DFT results

crystal; case; theory; remark; d_min(Al–O) [Å]; longest Al-O bond distance [Å]; substrate–adsorbate bond distance d(Al–O) [Å]
bare amorphous Al2O3; "surface Al atom (bonded to 3 O, and to O of the adsorbate; 0.1 Å below the adsorbate-free surface's top heavy atom) beside reacted acetic acid (split into C2H3O2 (on Al) and H (on O)), coverage 0.90 per nm²"; r2SCAN+rVV10; "one small patch, and a learned potential made the glass; other products may be lower"; 1.70; 1.80; 1.78